Within PBE0-D3(BJ)//ωB97X-D3(BJ), the gas-phase ligand-exchange reaction RhCl₃ + Al(C₂H₅)₃ → Rh(C₂H₅)Cl₂ + Al(C₂H₅)₂Cl (remark: not checked against measurements; a ground state's spin is unsure) is found to have a H(TS) − ΣH(isolated starting reactants) at 298 K for step 2 of 2 on the singlet path of -245.1 kJ mol⁻¹.
Within r²SCAN-D4//ωB97X-D3(BJ), Rh(CH<sub>2</sub>CHCH<sub>2</sub>)(CO)<sub>2</sub> + Si<sub>2</sub>H<sub>6</sub> → Rh(SiH<sub>3</sub>)(CO)<sub>2</sub> + SiH<sub>3</sub>CH<sub>2</sub>CHCH<sub>2</sub> (silylation, gas phase) (remark: not checked against measurements) is found to have a H(TS) − ΣH(isolated starting reactants) at 298 K for step 1 of 2 on the singlet path of 25.9 kJ mol⁻¹.
the gas-phase oxidative addition RhCl3 + SiH4 → RhH(SiH3)Cl3 was studied in r²SCAN-D4//ωB97X-D3(BJ) (remark: the same calculation in ωB97M-V missed its lab check on activation energies; a ground state's spin is unsure), where its H(TS) − ΣH(isolated starting reactants) at 298 K for step 1 of 2 on the singlet path equals -54.0 kJ mol⁻¹.
the gas-phase ligand exchange MoF6 + BCl3 → MoClF5 + BCl2F was studied in r²SCAN-D4//ωB97X-D3(BJ) (remark: not checked against measurements), where its H(TS) − ΣH(isolated starting reactants) at 298 K for step 1 of 2 on the singlet path equals 61.6 kJ mol⁻¹.
the exchange reaction MoF<sub>6</sub>(g) + TiCl<sub>4</sub>(g) → MoClF<sub>5</sub>(g) + TiCl<sub>3</sub>F(g) was studied in PBE0-D3(BJ)//ωB97X-D3(BJ) (ωB97X-V for some structures) (remark: not checked against measurements), where its H(TS) − ΣH(isolated starting reactants) at 298 K for step 1 of 2 on the singlet path equals 44.4 kJ mol⁻¹.
Within PBE0-D3(BJ)//ωB97X-D3(BJ) (ωB97X-V for some structures), the gas-phase ligand-exchange reaction Co(CH₂CHCH₂)(CO)₃ + AlCl₃ → CoCl(CO)₃ + Al(CH₂CHCH₂)Cl₂ (remark: not checked against measurements) is found to have a H(TS) − ΣH(isolated starting reactants) at 298 K for step 1 of 2 on the singlet path of -7.7 kJ mol⁻¹.
WOF<sub>4</sub> + Si<sub>2</sub>H<sub>6</sub> → WO(SiH<sub>3</sub>)F<sub>3</sub> + SiH<sub>3</sub>F (silylation, gas phase) was studied in PW6B95-D3(BJ)//ωB97X-D3(BJ) (remark: not checked against measurements; DFT didn't confirm the whole path; part of the path wasn't followed, so the barrier may be higher), where its enthalpy change from the separated reactants to the singlet activated complex at 298 K equals 132.3 kJ mol⁻¹.
Within PW6B95-D3(BJ)//ωB97X-D3(BJ), the gas-phase ligand exchange Rh(Me-amd)(CO)2 + BH3 → RhH(CO)2 + BH2N(C(CH3)(NCH3))(CH3) (Me-amd: N,N'-dimethylacetamidinate) (remark: not checked against measurements) is found to have a H(TS) − ΣH(isolated starting reactants) at 298 K for step 2 of 2 on the singlet path of -114.9 kJ mol⁻¹.
IrCl(CO)<sub>3</sub> + SiH<sub>4</sub> → Ir(SiH<sub>3</sub>)(CO)<sub>3</sub> + HCl (silylation, gas phase) was studied in PW6B95-D3(BJ)//ωB97X-D3(BJ) (remark: not checked against measurements), where its H(TS) − ΣH(isolated starting reactants) at 298 K for step 2 of 2 on the singlet path equals 71.5 kJ mol⁻¹.
the gas-phase reaction SiCl(CH3)3 + Si(CH3)(OSiH3)3 → Si(CH3)4 + SiCl(OSiH3)3 (second reactant: a molecular model of a methyl; surface modeled: a low-k organosilicate) was studied in PW6B95-D3(BJ)//ωB97X-D3(BJ) (remark: not checked against measurements; another of the model's groups binds in the highest saddle, which may lie too low), where its H(TS) − ΣH(isolated starting reactants) at 298 K for step 1 of 2 on the singlet path equals 215.8 kJ mol⁻¹.
the gas-phase ligand exchange Ni(CH2CHCH2)Cp + BH3 → NiHCp + BH2CH2CHCH2 was studied in PBE0-D3(BJ)//ωB97X-D3(BJ) (remark: not checked against measurements), where its H(TS) − ΣH(isolated starting reactants) at 298 K for step 1 of 2 on the singlet path equals 5.4 kJ mol⁻¹.
the gas-phase ligand exchange WF6 + AlCl3 → WClF5 + AlCl2F was studied in PW6B95-D3(BJ)//ωB97X-D3(BJ) (remark: not checked against measurements; a lower saddle may exist), where its H(TS) − ΣH(isolated starting reactants) at 298 K for step 1 of 2 on the singlet path equals 4.7 kJ mol⁻¹.
the gas-phase formation of MoO<sub>2</sub>(NH<sub>2</sub>NH)Br and HBr from MoO<sub>2</sub>Br<sub>2</sub> and N<sub>2</sub>H<sub>4</sub> by protonolysis was studied in CCSD(T)//ωB97X-D3(BJ) (remark: the same calculation in ωB97M-V missed its lab check on activation energies; its basis overbinds saddles with such heavy atoms, so the barrier is probably too low), where its H(TS) − ΣH(isolated starting reactants) at 298 K for step 2 of 2 on the singlet path equals 2.6 kJ mol⁻¹.
the gas-phase ligand exchange Ru(Me-amd)2(CO)2 + AlH3 → RuH(Me-amd)(CO)2 + AlH2(Me-amd) (Me-amd: N,N'-dimethylacetamidinate) was studied in PBE0-D3(BJ)//ωB97X-D3(BJ) (remark: not checked against measurements; one step's saddle wasn't found in DFT), where its H(TS) − ΣH(isolated starting reactants) at 298 K for step 1 of 2 on the singlet path equals -91.1 kJ mol⁻¹.
Within PW6B95-D3(BJ)//ωB97X-D3(BJ), the gas-phase silylation Rh(CH2CHCH2)(CO)2 + SiH4 → Rh(SiH3)(CO)2 + CH3CHCH2 (remark: not checked against measurements) is found to have a H(TS) − ΣH(isolated starting reactants) at 298 K for step 1 of 2 on the singlet path of 29.9 kJ mol⁻¹.
vapor-phase NH<sub>3</sub> addition to WO<sub>2</sub>Cl<sub>2</sub> producing W(NH<sub>2</sub>O)(OH)Cl<sub>2</sub> was studied in PBE0-D3(BJ)//ωB97X-D3(BJ) (remark: not checked against measurements; DFT didn't confirm the whole path; part of the path wasn't followed, so the barrier may be higher; strong spin-orbit coupling is left out), where its H(TS) − ΣH(isolated starting reactants) at 298 K for step 2 of 2 on the singlet path equals 375.3 kJ mol⁻¹.
the gas-phase oxygen transfer Ru(PhEt) + N2O → RuO(PhEt) + N2 (PhEt: ethylbenzene) was studied in PW6B95-D3(BJ)//ωB97X-D3(BJ) (ωB97X-V for some structures) (remark: the same calculation in ωB97M-V missed its lab check on activation energies; a lower saddle may exist), where its enthalpy of the activated complex at 298 K relative to the separated-reactant asymptote (triplet route, elementary step 2 of 2) equals -71.0 kJ mol⁻¹.
the gas-phase protolysis Si(CH3)3(N(CH3)2) + HI → SiI(CH3)3 + HN(CH3)2 was studied in ωB97M-V//ωB97X-D3(BJ) (remark: this method missed its lab check on activation energies), where its H(TS) − ΣH(isolated starting reactants) at 298 K for step 2 of 2 on the singlet path equals 10.3 kJ mol⁻¹.
Within ωB97M-V//ωB97X-D3(BJ), the gas-phase ligand exchange CoCp2 + AlH3 → CoHCp + AlH2Cp (remark: not checked against measurements; one step's saddle wasn't found in DFT) is found to have a transition-state enthalpy at 298 K (relative to the separated reactants, doublet path, step 1 of 2) of 27.4 kJ/mol.
the gas-phase protolysis CoCp2 + HI → CoCpI + CpH was studied in r²SCAN-D4//ωB97X-D3(BJ) (remark: the same calculation in ωB97M-V missed its lab check on activation energies), where its transition-state enthalpy at 298 K (relative to the separated reactants, doublet path, step 2 of 2) equals 26.8 kJ/mol.
Within r²SCAN-D4//ωB97X-D3(BJ), the gas-phase protolysis SiH3N(CH3)2 + HI → SiH3I + HN(CH3)2 (remark: the same calculation in ωB97M-V missed its lab check on activation energies) is found to have a H(TS) − ΣH(isolated starting reactants) at 298 K for step 2 of 2 on the singlet path of -26.2 kJ mol⁻¹.
the homogeneous gas reaction in which Pt(CH<sub>3</sub>)<sub>2</sub>(CO) oxidatively adds H<sub>2</sub> to afford PtH<sub>2</sub>(CH<sub>3</sub>)<sub>2</sub>(CO) was studied in CCSD(T)//ωB97X-D3(BJ) (remark: the same calculation in ωB97M-V missed its lab check on activation energies; strong spin-orbit coupling is left out; its basis overbinds saddles with such heavy atoms, so the barrier is probably too low), where its enthalpy of the activated complex at 298 K relative to the separated-reactant asymptote (triplet route, elementary step 1 of 2) equals 195.8 kJ mol⁻¹.
Within PBE0-D3(BJ)//ωB97X-D3(BJ), the gas-phase oxidative addition Ir(MeCp) + CH4 → IrH(MeCp)(CH3) (remark: the same calculation in ωB97M-V missed its lab check on activation energies; DFT didn't confirm the whole path; strong spin-orbit coupling is left out) is found to have an enthalpy of the activated complex at 298 K relative to the separated-reactant asymptote (triplet route, elementary step 2 of 2) of -71.9 kJ mol⁻¹.
the homogeneous gas reaction in which Fe(CO)<sub>4</sub> oxidatively adds H<sub>2</sub> to afford FeH<sub>2</sub>(CO)<sub>4</sub> was studied in PBE0-D3(BJ)//ωB97X-D3(BJ) (remark: the same calculation in ωB97M-V missed its lab check on activation energies), where its H(TS) − ΣH(isolated starting reactants) at 298 K for step 2 of 2 on the singlet path equals -54.0 kJ mol⁻¹.
vapor-phase BH<sub>3</sub> addition to WOCl<sub>4</sub> producing WH(BH<sub>2</sub>O)Cl<sub>4</sub> was studied in PBE0-D3(BJ)//ωB97X-D3(BJ) (remark: not checked against measurements), where its H(TS) − ΣH(isolated starting reactants) at 298 K for step 2 of 2 on the singlet path equals -23.5 kJ mol⁻¹.
Within PBE0-D3(BJ)//ωB97X-D3(BJ), the gas-phase ligand exchange Rh(C2H4)2(acac) + AlH3 → RhH(C2H4)2 + AlH2(acac) (acac: acetylacetonate) (remark: not checked against measurements) is found to have a H(TS) − ΣH(isolated starting reactants) at 298 K for step 2 of 2 on the singlet path of -158.8 kJ mol⁻¹.
Within PBE0-D3(BJ)//ωB97X-D3(BJ) (ωB97X-V for some structures), the gas-phase oxidative addition Ru(C6H6) + H2 → RuH2(C6H6) (remark: the same calculation in ωB97M-V missed its lab check on activation energies; DFT didn't confirm the whole path) is found to have an enthalpy of the activated complex at 298 K relative to the separated-reactant asymptote (triplet route, elementary step 2 of 2) of -59.1 kJ mol⁻¹.
Within PBE0-D3(BJ)//ωB97X-D3(BJ), the gas-phase reaction Al(CH3CH(CH3)O)(CH3)2 + cyclo[OSiH2OSiH2OSiH2] → Al(OSiH2OSiH2OSiH2OCH(CH3)2)(CH3)2 (second reactant: a molecular model of a siloxane ring of three Si; surface modeled: silica) (remark: not checked against measurements) is found to have a H(TS) − ΣH(isolated starting reactants) at 298 K for step 2 of 2 on the singlet path of -87.6 kJ mol⁻¹.
Within CCSD(T)//ωB97X-D3(BJ), the gas-phase formation of Ta(NH<sub>2</sub>NH)Cl<sub>4</sub> and HCl from TaCl<sub>5</sub> and N<sub>2</sub>H<sub>4</sub> by protonolysis (remark: the same calculation in ωB97M-V missed its lab check on activation energies; its basis overbinds saddles with such heavy atoms, so the barrier is probably too low) is found to have a H(TS) − ΣH(isolated starting reactants) at 298 K for step 2 of 2 on the singlet path of -32.5 kJ mol⁻¹.
the gas-phase ligand exchange Rh(cod)Cp + Al(CH3)3 → Rh(CH3)(cod) + Al(CH3)2Cp (cod: 1,5-cyclooctadiene) was studied in ωB97M-V//ωB97X-D3(BJ) (remark: not checked against measurements), where its H(TS) − ΣH(isolated starting reactants) at 298 K for step 1 of 2 on the singlet path equals 64.6 kJ mol⁻¹.
Within PBE0-D3(BJ)//ωB97X-D3(BJ), the gas-phase reaction HfI4 + HOSiH2OSiH2OH → Hf(OSiH2OSiH2OH)I3 + HI (path: proton relay through the neighboring OH; second reactant: a molecular model of a pair of neighbouring silanols; surface modeled: silica) (remark: not checked against measurements; the direct proton transfer may be lower) is found to have a H(TS) − ΣH(isolated starting reactants) at 298 K for step 2 of 2 on the singlet path of -63.9 kJ mol⁻¹.
Within ωB97M-V//ωB97X-D3(BJ), the gas-phase reaction WF6 + Si(OCH3)(OSiH3)3 → W(CH3O)F5 + SiF(OSiH3)3 (second reactant: a molecular model of a methoxy group; surface modeled: silica) (remark: not checked against measurements; part of the path wasn't followed, so the barrier may be higher) is found to have an enthalpy change from the separated reactants to the singlet activated complex at 298 K of 44.5 kJ mol⁻¹.